GGA-PBEsol predicts that a (0 1 0)-oriented orthorhombic B1 Ni3 surface (Pnma, no. 62) (no spin) has a surface energy σ of 2.8 J m⁻².
r2SCAN meta-GGA gives triclinic Ag16 O48 Ta15 Tc1 (P1, no. 1) a bulk elastic modulus of 185 GPa.
r2SCAN+rVV10 gives orthorhombic I2 Li1 O4 Sb3 (Amm2, no. 38) a ΔHf of -1.3 eV atom⁻¹.
r2SCAN+rVV10 gives tetragonal Al2 C1 Lu6 (P4/mmm, no. 123) a calculated bandgap of 0.0 eV.
HSE06 hybrid DFT gives orthorhombic Ag1 K1 Te1 (Pnma, no. 62) a calculated smallest direct band-gap energy Eg,dir of 1.44 eV and a calculated band-gap energy (incl. SOC) of 1.25 eV.
r2SCAN meta-GGA gives the (101) surface of Fe5Co (Cmmm) a vacuum work function of 4.1 eV.
r2SCAN+rVV10 gives tetragonal Al4 Sb2 Sn1 Te1 (I-42m, no. 121) a ΔHf of -0.2 eV atom⁻¹.
r2SCAN+U gives LuGa8V7O24 (P-3m1) a ΔHf of -2.4 eV atom⁻¹.
r2SCAN meta-GGA predicts that the (321) surface of Sc12Co6Te (Im-3) has a surface energy σ of 1.4 J m⁻².
r2SCAN meta-GGA gives tetragonal Cu2 O8 Sr5 (I4/mmm, no. 139) a ΔHf of -2.3 eV atom⁻¹.
r2SCAN meta-GGA predicts that a (1 1 1)-oriented cubic Ge1 V7 surface (Pm-3, no. 200) has a surface energy σ of 2.7 J m⁻².
HSE06 hybrid DFT gives tetragonal Nd1 O4 V1 (I41/amd, no. 141) a ΔHf of -3.1 eV atom⁻¹.